{"compound": "B1 scandium monoselenide", "method": "TPSS", "calculated band-gap energy [eV]": 0.00}
{"compound": "Co3CaB2", "space_group": "P6/mmm", "method": "DFT-r2SCAN", "ΔE_f [eV per atom]": -0.23}
{"compound": "Pt4SeS3", "space_group": "I-42m", "method": "SG4", "ΔE_f [eV per atom]": -0.33}
{"compound": "barium aluminum tantalate (Ba2AlTaO6)", "space_group": "P4/mmm", "method": "DFT-PBEsol", "mean atomic volume [Å^3/atom]": 12.7}
{"compound": "scandium(III) telluride (Sc2Te3)", "space_group": "C2/c", "system": "at p = 2 GPa", "method": "DFT-r2SCAN", "remark": "without LO-TO splitting", "maximum zone-center phonon frequency (no LO-TO splitting) [cm^-1]": 266}
{"compound": "Zn2HgMg3Te6", "space_group": "P3m1", "method": "DFT-PBEsol", "remark": "doubtful", "mean clamped-ion dielectric constant": 7.857, "average lattice thermal conductivity at 300 K [W/m-K]": 2.521, "κ_L (⊥ c, 300 K) [W/m-K]": 3.099, "κ_L along the c axis at 300 K [W/m-K]": 1.366, "mean phonon thermal conductivity κ_ph at 300 K, excluding phonon-isotope scattering [W/m-K]": 2.569, "n_avg (long-wavelength limit, mean over directions)": 2.803}
{"compound": "Ag2MgGeSe4", "space_group": "I-4", "method": "DFT (LDA)", "mean atomic volume [Å^3/atom]": 24.7}
{"compound": "VRu", "space_group": "Cmmm", "method": "DFT-HSE06", "calculated band-gap energy [eV]": 0.00, "experimental value": "VRu (CsCl type, Pm-3m): band gap = 0 eV (a metal, no gap)"}
{"compound": "Nb6C2ON3", "space_group": "Cm", "system": "+2.4% biaxial strain in the (001) plane", "method": "DFT-r2SCAN", "largest C–ligand distance in the first coordination shell [angstrom]": 2.240, "lattice strain Δd/d_0 of the (001) planes [%]": -1.631}
{"compound": "CoZnTi4N2", "space_group": "Amm2", "system": "-2.4% equibiaxial strain in (010)", "method": "DFT-PBEsol", "mean atomic volume [Å^3/atom]": 11.3}
{"compound": "Zn2CdMgO4", "space_group": "I-4m2", "system": "+2% equibiaxial strain in (001)", "method": "DFT-r2SCAN", "ΔE vs. the undeformed cell [meV/atom]": 5.372, "average in-plane stress (tensile positive) [GPa]": 3.996}
{"compound": "GaAlLa2", "space_group": "Amm2", "system": "in the La2AlSi lattice", "method": "DFT-HSE06", "calculated band-gap energy [eV]": 0.00}
{"compound": "Rb4OCl2", "space_group": "I4/mmm", "method": "N12", "lowest zone-center optical phonon frequency (negative if imaginary) [cm^-1]": -110.3}
{"compound": "Al2In3As5", "space_group": "R3m", "system": "at p = 3 GPa", "method": "DFT-HSE06", "lowest zone-center optical phonon frequency (negative if imaginary) [cm^-1]": 34.71}
{"compound": "AuRuZrSc", "space_group": "P4mm", "system": "in the ScZrRuRh lattice", "method": "DFT-PBEsol", "N(E) within ~0.2 eV of E_F [states/eV per atom]": 0.644, "isotropically averaged Drude plasma energy [eV]": 5.031, "Drude ħω_p (ab-plane component) [eV]": 4.873, "unscreened plasma frequency along c [eV]": 5.332, "directionally averaged resistivity–mean free path product [10⁻¹⁶ Ω m²]": 10.40, "product of resistivity and electron mean free path in the ab plane [10⁻¹⁶ Ω m²]": 11.01}
{"compound": "Fe3Ru3ZrHf2Si3", "space_group": "Imm2", "method": "r²SCAN+rVV10", "orientationally averaged effective hole mass (harmonic average) [m₀]": 0.263, "formation energy referenced to the F-43m phases of ZrRuFeSi and HfRuFeSi [meV/atom]": -0.020}
{"compound": "MgYScNi2", "space_group": "I-4m2", "system": "on the lattice of MgYScPt2", "method": "HISS", "N(E) within ~0.2 eV of E_F [states/eV per atom]": 0.603}
{"compound": "potassium hexaiodotellurate (K2TeI6)", "space_group": "Fm-3m", "method": "EV93", "remark": "doubtful", "orientationally averaged effective hole mass (harmonic average) [m₀]": 1.582}
{"compound": "Al7P6As", "space_group": "R3m", "method": "rev-vdW-DF2", "CBM effective mass [m₀]": 0.33}
{"compound": "HgNiYGe2", "space_group": "I-4m2", "system": "under biaxial strain of +2.25% in the (001) plane, other dimensions fixed", "method": "DFT-HSE06", "N(E) within ~0.2 eV of E_F [states/eV per atom]": 0.198, "ΔE vs. the undeformed cell [meV/atom]": 12.24, "average in-plane stress (tensile positive) [GPa]": 4.359}
{"compound": "MgZn2SSe2", "space_group": "Imm2", "method": "DFT-PBEsol", "ΔE_f [eV per atom]": -0.89}
{"compound": "H4SnP2F2", "space_group": "C2/m", "system": "-1% biaxial strain in the (001) plane", "method": "PET-OMAD-S+D3(BJ) (machine-learned potential)", "remark": "without LO-TO splitting", "maximum zone-center phonon frequency (no LO-TO splitting) [cm^-1]": 2404}
{"compound": "IrGdSi3", "space_group": "I4mm", "method": "DFT-r2SCAN", "lowest zone-center optical phonon frequency (negative if imaginary) [cm^-1]": 97.74}
{"compound": "SnCuHf2", "space_group": "P4/mmm", "method": "HSE12s", "Debye temperature (elastic) [K]": 252.8}